First-principles data

## monoclinic C₆H₆CuN₂O₄ (C2/c, no. 15)
r2SCAN+rVV10 results
elastic constant (C44): 20.7 GPa
elastic constant (C55): 19.2 GPa
elastic constant (C66): 12.0 GPa
elastic constant (C15): 8.1 GPa
elastic constant (C25): 3.7 GPa
elastic constant (C35): -1.5 GPa

## MgAu2Zn6 (C2/m)
r2SCAN results
elastic constant (C44): 27.4 GPa
elastic constant (C55): 23.1 GPa
elastic constant (C66): 40.0 GPa
elastic constant (C15): 6.2 GPa
elastic constant (C25): 21.6 GPa
elastic constant (C35): 9.7 GPa

## cubic NbWCrMn (F4̄3m, no. 216)
r2SCAN results
elastic constant (C11): 506 GPa
elastic constant (C12): 143 GPa
elastic constant (C44): 91.8 GPa

## Zr4CuGa3 (Pmm2)
r2SCAN results
elastic constant (C44): 65.1 GPa
elastic constant (C55): 65.4 GPa
elastic constant (C66): 123 GPa

## La3Rh4P4 (Immm)
r2SCAN results
elastic constant (C44): 69.6 GPa
elastic constant (C55): 65.8 GPa
elastic constant (C66): 81.3 GPa

## monoclinic Pb₂YSbO₆ (C2/c, no. 15)
r2SCAN results
elastic constant (C44): 71.4 GPa
elastic constant (C55): 65.8 GPa
elastic constant (C66): 57.7 GPa
elastic constant (C15): -8.9 GPa
elastic constant (C25): 18.7 GPa
elastic constant (C35): 5.7 GPa

## triclinic lithium iron hydroxyphosphate (P1̄, no. 2)
r2SCAN+U results
elastic constant (C45): 4.0 GPa
elastic constant (C46): 9.6 GPa
elastic constant (C56): 7.2 GPa

## orthorhombic NiAsP (Pmn2₁, no. 31)
r2SCAN results
elastic constant (C44): 99.7 GPa
elastic constant (C55): 64.4 GPa
elastic constant (C66): 111 GPa

## orthorhombic Sn₇GeO₁₆ (Immm, no. 71)
r2SCAN results
elastic constant (C44): 95.5 GPa
elastic constant (C55): 109 GPa
elastic constant (C66): 41.3 GPa

## monoclinic Ho₂HgO₄ (C2/m, no. 12)
r2SCAN results
elastic constant (C11): 226 GPa
elastic constant (C12): 108 GPa
elastic constant (C13): 92.9 GPa
elastic constant (C22): 197 GPa
elastic constant (C23): 77.1 GPa
elastic constant (C33): 220 GPa

## monoclinic La₄InTe₂Se (P2/m, no. 10)
r2SCAN+rVV10 results
elastic constant (C46): 22.4 GPa

## C12H8CdI2N2 (C2/c)
r2SCAN+rVV10 results
elastic constant (C46): -0.3 GPa